Calculated properties

## amorphous InGaZnO4 of low density (4.75 g/cm³), O atom (bonded to 1 In and 2 Ga; 2.99 Å from the defect) at an O vacancy holding one H (charge -1; as H on metal; the missing O was bonded to 1 In, 1 Ga and 1 Zn; nearest metals In at 2.0 Å, Zn at 2.0 Å, Ga at 2.0 Å, Ga at 3.0 Å and Zn at 3.7 Å)
LAK on r²SCAN geometries results
remark: such values missed their lab check; a learned potential made the glass; it may ionize in a larger cell; metals trap two of the electrons, and in HSE06 such forms are almost never as stable as charge +1
NQCC C_Q for ¹⁷O: 4.60 MHz

## H-terminated Si₀.₅Ge₀.₅(100)-(2×1) (one H per dimer atom) after addition of 1.6 HCl per nm², recoil ejection of GeH2 from the surface, kick along the outward normal to the group GeH2 as a whole, which has 1 Ge-Ge and 1 Ge-Si bonds to the surface and whose Ge lies 1.82 Å below the highest atom, 1.22 nm² cell at 0 K, one trajectory after a recoil of 5.786 eV
r²SCAN molecular dynamics results
instantaneous restoring force experienced by the GeH₂ moiety at time 13.99 fs: 2.67 eV/Å
instantaneous restoring force experienced by the GeH₂ moiety at time 29.39 fs: 3.21 eV/Å
instantaneous restoring force experienced by the GeH₂ moiety at time 49.17 fs: 2.89 eV/Å
instantaneous restoring force experienced by the GeH₂ moiety at time 76.61 fs: 1.21 eV/Å
instantaneous restoring force experienced by the GeH₂ moiety at time 117.66 fs: 0.09 eV/Å
instantaneous restoring force experienced by the GeH₂ moiety at time 166.52 fs: 0.14 eV/Å

## argutite (germania), F at the O position complexed with N at the O position, ground-state configuration in each charge state
r2SCAN results
remark: not checked against measurements
(+1/0) charge transition level above the VBM: 0.87 eV
pressure coefficient of the energy separation from the VBM up to the (+1/0) level: 0 meV/GPa
d(E_C − E_T)/dp, +1/0 level: 52 meV/GPa

## Mo(CH2CHCH2)Cp(CO)2 adsorbed on Mo(110)
detailed balance with unit sticking on rev-vdW-DF2 results
remark: this method missed its lab check on binding energies
lg(k_des/s⁻¹) at T = 200 °C: -35.8
lg(k_des/s⁻¹) at T = 300 °C: -26.0
lg(k_des/s⁻¹) at T = 400 °C: -19.1

## α-quartz silica, C at the O position complexed with interstitial H, ground-state configuration in each charge state
r2SCAN results
remark: not checked against measurements
P_min (q = +1, E_F at VBM), lowest principal value of the elastic dipole tensor P_ij (P > 0 for expansion): -1.4 eV
intermediate principal component of the defect elastic dipole in charge state +1, Fermi energy at the valence-band maximum, positive for a defect that expands the host: 1.0 eV
elastic dipole tensor, max. principal value (q = +1, E_F at VBM, > 0 for expansion): 3.5 eV

## gaseous PHF2, name: difluorophosphine
B2GP-PLYP-D3(BJ)//ωB97X-D3(BJ) results
remark: not checked against measurements
adiabatic ionization potential: 10.23 eV

## amorphous Si₃N₄, surface groups: 4.3 NH₂/nm² + 4.3 NH/nm², MoCl5 adsorbed on a full inhibitor layer of HCOOH (bound by HCOOH + NH2* → CHO2* + NH3; 4.3 per nm²), simulation cell cross-section 1.16 nm²
transition-state theory on rev-vdW-DF2//r²SCAN+rVV10 results
remark: not checked against measurements; one patch of a glass that a learned potential made; the slab has a lower form; with estimated vibrations
Arrhenius E_des for intact molecular desorption at 400 °C: 0.92 eV
log10 of the molecular desorption rate constant in s⁻¹ at 250 °C: 8.8
log10 of the molecular desorption rate constant in s⁻¹ at 400 °C: 10.8
log10 of the molecular desorption rate constant in s⁻¹ at 550 °C: 12.0

## Mo on Si's site in a stack of amorphous SiO2 between Mo(110) electrodes with 1.8 more O per nm², in amorphous SiO₂, 9.1 Å from the outermost electrode layer at interface 1, site with 4 O nearest neighbours, areal density 8.9×10¹³ cm⁻²
r2SCAN results
remark: one site in one model; includes a wider rearrangement of the stack; not checked against measurements
formation energy at the electrode's Fermi level (against bcc Mo and Si): 5.18 eV

## gas-phase reaction AlH(CH3)I → AlI + CH4
r²SCAN-D4//PBE0-D3(BJ) results
remark: not checked against measurements
enthalpy change for the reaction at 298 K: 74.0 kJ mol⁻¹

## α-Al₂O₃(0001) slab with a fluorinated surface holding 15.3 F per nm², ligand transfer F* + AlCl(CH3)2 → Cl* + AlF(CH3)2, which hands Cl to a top Al atom (originally bonded to 3 O and 3 F; already with 2 Cl in place of as many F), 1.37 nm^2 surface supercell
HSE06-D3(BJ)//r²SCAN+rVV10 results
remark: not checked against measurements; a surface atom is also pulled from its site
reaction energy with products still adsorbed, relative to the separated reactants: 0.14 eV

## O vacancy with added 2 H near the interface of amorphous Al2O3 on β-Ga2O3(-201), 1.1 angstroms inside the Al₂O₃ (amorphous) from interface 1
HSE06 results
remark: one site in one model; a lower structure may be missing; includes a wider rearrangement of the stack; not checked against measurements
energy released on binding 2 free H atoms at constant charge +2: 5.22 eV
binding energy (positive if bound) relative to 2 free H atoms (Fermi level at mid-gap of β-Ga2O3): 5.22 eV

## magnesium oxide, Ti at the Mg position
HSE06 results
remark: this method missed its lab check
upper limit of the stable charge-state range: 2 e
lowest stable charge state: 0.00 e

## reaction CH₃N(CH₂)CH₂CN(CH₃)CH₃* + O* → CH₃N(CH)CH₂CN(CH₃)CH₃* + OH* on the Ni(111) surface
harmonic transition-state theory on RPBE//rev-vdW-DF2 results
log10 of the forward rate constant in s⁻¹ at 200 °C, per site at unit coverages: -0.2
log10 of the forward rate constant in s⁻¹ at 300 °C, per site at unit coverages: 2.2
log10 of the forward rate constant in s⁻¹ at 400 °C, per site at unit coverages: 3.9
300 °C reverse rate constant per site at unit coverages, log10(k/s⁻¹): 4.5

## amorphous oxide with a metal composition of In:Ga:Zn = 1:1:2, 18 Ga atoms, sample 3, generated by quenching, no defect introduced
r2SCAN results
remark: such values missed their lab check; a learned potential made the glass
avg. ⁷¹Ga QCC magnitude (C_Q, all sites): 16.9 MHz
mean abs(C_Q) of ⁷¹Ga (13 sites, Ga–O CN = 4): 15.2 MHz
mean abs(C_Q) of ⁷¹Ga (5 sites, Ga–O CN = 5): 21.3 MHz

## bare NiAl (110) substrate, surface Al atom (bonded to 6 Ni and 4 Al, and to N of the adsorbate; level with the adsorbate-free surface's top heavy atom; one of 2 alike) beside adsorbed atomic N, coverage = 1.08/nm2
RPBE ΔSCF on r²SCAN+rVV10 geometries results
remark: its lab check passed, but had no case like this; its calibration, in a metal, may not carry over; a bond of the surface opens
Al 2p3/2 BE (vs. E_F, one-point calibration to experiment): 72.93 eV

## the gas-phase ligand exchange Ga(CH3)3 + SiH2Cl2 → Ga(CH3)2Cl + SiH2ClCH3
r²SCAN-D4//ωB97X-D3(BJ) results
remark: not checked against measurements
molar reaction enthalpy Δ_rH at T = 298 K: -66.6 kJ mol⁻¹

## Ru(acac)3* → Ru(CH₃C(O)CHC(CH₂)O)(acac)2* + H* on Ru(0001), acac: acetylacetonate
harmonic transition-state theory on rev-vdW-DF2 results
remark: this method missed its lab check on barriers; an adsorbed state has a lower form, perhaps behind a barrier
log10 of the forward rate constant in s⁻¹ at 200 °C: 12.9
log10 of the forward rate constant in s⁻¹ at 300 °C: 12.9
log10 of the forward rate constant in s⁻¹ at 400 °C: 12.9

## Si2N2O (Cmc21), interstitial H, charge +1, C1 symmetry, atom: the defect's H, with 1 N as neighbours
r2SCAN results
largest eigenvalue of the on-site force-constant matrix (all other atoms held fixed): 36.9 eV/Å²
self-force constant along the middle principal axis with the rest of the lattice frozen: 4.61 eV/Å²
lowest eigenvalue of the single-atom Hessian (all other atoms frozen): 4.45 eV/Å²
harmonic ZPE(H) − ZPE(D): 95 meV

## tetragonal (P42/nmc) HfO2 with Ce on 6.25% of the cation sites, clamped to the polar phase's (111) plane at +2% biaxial strain, in its own lowest orientation, one quasi-random Hf30Ce2O64 cell
r2SCAN results
remark: the same calculation in r2SCAN+rVV10 missed its lab check; the tetragonal cell is distorted, and is tetragonal only on average
energy relative to the polar orthorhombic Pca2_1 film: 26.4 meV per formula unit

## vanadium disilicide (P6₂22), 0.2 atomic percent excess vanadium
r²SCAN + dilute-defect thermodynamics results
remark: this method missed its lab check on diffusion in compounds
effective E_a of diffusion by the Si vacancy mechanism at 300 °C, basal plane, sum of formation and migration energies: 2.09 eV
effective activation energy of diffusion perpendicular to the c axis at 300 °C, Si interstitial mechanism, formation and migration included: 6.10 eV

## wurtzite AlN with Gd on 16.7% of the cation sites, (0001) film at 0% biaxial strain, one quasi-random Al40Gd8N48 cell
r²SCAN+rVV10 results
remark: the same calculation in HSE06 missed its lab check; 4f levels left out
theoretical E_g (counting any defect levels): 3.71 eV

## Si(100)-(2×1), with one F on each dimer atom, etch step (*Ge)2SiF2 → the surface without it + SiF2(g) (SiF2 leaving; once the site has reacted with 1 F2; Ge in place of two of the site's Si neighbours), 1.18 nm² cell
HSE06-D3(BJ)//r²SCAN+rVV10 results
remark: r2SCAN+rVV10 missed its lab check on desorption
energy change of reaction through to fully separated products: 2.96 eV
desorption energy of the gaseous reaction product: 0.55 eV

## bimolecular oxidative-addition reaction between PtCl₂(CO)(g) and NH₃(g) producing PtH(NH₂)Cl₂(CO)(g)
CCSD(T)//ωB97X-D3(BJ) results
remark: the same calculation in ωB97M-V missed its lab check on activation energies; its basis overbinds saddles with such heavy atoms, so the barrier is probably too low
H(TS) − H(separated reactants) at 298 K on the singlet (S = 0) surface: 34.1 kJ mol⁻¹

## the gas-phase dissociation Ti(NH2)2(NMe2)⁻ → Ti(NH2)(NMe2) + NH2⁻
ωB97M-V//ωB97X-D3(BJ) results
remark: not checked against measurements; a ground state's spin is unsure; spin-contaminated; a structure keeps a stray imaginary mode; the ion is at best metastable
dissociation energy (T = 0 K): 3.36 eV